DFT results

At the r2SCAN+rVV10 level, PbS [#11] shows a second-order elastic constant C46 of 1.1 GPa.
According to r2SCAN+rVV10, Rb4Ag3Cl10 [#139] has a second-order elastic constant C11 of 58.2 GPa, a second-order elastic constant C12 of 21.3 GPa, a second-order elastic constant C13 of 21.4 GPa, a second-order elastic constant C33 of 56.5 GPa, a second-order elastic constant C44 of 7.6 GPa and a second-order elastic constant C66 of 11.8 GPa.
At the r2SCAN meta-GGA level, BaPd2AuP [#129] (remark: elastically unstable) shows a second-order elastic constant C11 of 86.5 GPa, a second-order elastic constant C12 of 90.6 GPa, a second-order elastic constant C13 of 93.0 GPa, a second-order elastic constant C33 of 130 GPa, a second-order elastic constant C44 of 41.2 GPa and a second-order elastic constant C66 of 36.1 GPa.
According to r2SCAN+rVV10, Ba2La4As3N2 [#139] has a second-order elastic constant C11 of 112 GPa, a second-order elastic constant C12 of 59.1 GPa, a second-order elastic constant C13 of 27.9 GPa, a second-order elastic constant C33 of 96.4 GPa, a second-order elastic constant C44 of 19.7 GPa and a second-order elastic constant C66 of 48.0 GPa.
According to r2SCAN meta-GGA, Ti3Si [Pmmn] has a second-order elastic constant C44 of 52.3 GPa, a second-order elastic constant C55 of 98.6 GPa and a second-order elastic constant C66 of 81.2 GPa.
According to r2SCAN meta-GGA, Zr2Ir3Si5 [#72] has a second-order elastic constant C11 of 326 GPa, a second-order elastic constant C12 of 163 GPa, a second-order elastic constant C13 of 135 GPa, a second-order elastic constant C22 of 360 GPa, a second-order elastic constant C23 of 127 GPa and a second-order elastic constant C33 of 280 GPa.
At the r2SCAN meta-GGA level, Hf3Ge [#86] shows a second-order elastic constant C16 of -1.8 GPa.
According to r2SCAN meta-GGA, Ca4Ni3Zn [#25] has a second-order elastic constant C11 of 81.0 GPa, a second-order elastic constant C12 of 26.5 GPa, a second-order elastic constant C13 of 32.1 GPa, a second-order elastic constant C22 of 68.2 GPa, a second-order elastic constant C23 of 31.8 GPa and a second-order elastic constant C33 of 56.8 GPa.
According to r2SCAN meta-GGA, Sr13Mg2 [P-1] has a second-order elastic constant C45 of 0.5 GPa, a second-order elastic constant C46 of 2.1 GPa and a second-order elastic constant C56 of -0.6 GPa.
At the r2SCAN meta-GGA level, In2S3 [C2/m] shows a second-order elastic constant C46 of -0.3 GPa.
According to r2SCAN+rVV10, C15H12CdN4O4 [#2] has a second-order elastic constant C24 of 1.0 GPa, a second-order elastic constant C25 of 6.6 GPa, a second-order elastic constant C26 of 4.1 GPa, a second-order elastic constant C34 of -4.7 GPa, a second-order elastic constant C35 of 4.7 GPa and a second-order elastic constant C36 of 5.3 GPa.
At the r2SCAN meta-GGA level, SrMg2Ag2 [#139] shows a second-order elastic constant C11 of 53.5 GPa, a second-order elastic constant C12 of 36.1 GPa, a second-order elastic constant C13 of 36.3 GPa, a second-order elastic constant C33 of 68.9 GPa, a second-order elastic constant C44 of 19.4 GPa and a second-order elastic constant C66 of 18.3 GPa.
At the r2SCAN meta-GGA level, Ca3Ni3Al [#63] shows a second-order elastic constant C44 of 29.6 GPa, a second-order elastic constant C55 of 31.9 GPa and a second-order elastic constant C66 of 31.9 GPa.
At the r2SCAN+rVV10 level, Bi2InS4Cl [#12] shows a second-order elastic constant C11 of 82.4 GPa, a second-order elastic constant C12 of 40.5 GPa, a second-order elastic constant C13 of 30.7 GPa, a second-order elastic constant C22 of 116 GPa, a second-order elastic constant C23 of 34.7 GPa and a second-order elastic constant C33 of 90.6 GPa.
According to r2SCAN+rVV10, SnP15 [#2] has a second-order elastic constant C11 of 40.9 GPa, a second-order elastic constant C12 of 17.1 GPa, a second-order elastic constant C13 of 9.1 GPa, a second-order elastic constant C22 of 148 GPa, a second-order elastic constant C23 of 10.2 GPa and a second-order elastic constant C33 of 35.4 GPa.
At the r2SCAN meta-GGA level, ScZn2 [#74] shows a second-order elastic constant C44 of 55.8 GPa, a second-order elastic constant C55 of 71.2 GPa and a second-order elastic constant C66 of 53.1 GPa.